Within HSE06 hybrid DFT, a Ni_C center in C [Fd-3m, No. 227] (defect charge -2, total spin 1, approximate point group C3v) is found to have a net spin on all the C atoms of 0.80 electrons and a net spin on all the Ni atoms of 1.20 electrons. A Tc_Si center in 4H-SiC [P6_3mc, No. 186] (4H polytype, silicon k site, 0 charge state, spin-1/2, approximate point group C1) was studied in HSE06 hybrid DFT, where its net spin on all the C atoms equals 0.07 electrons, its net spin on all the Si atoms equals 0.11 electrons and its net spin on all the Tc atoms equals 0.83 electrons.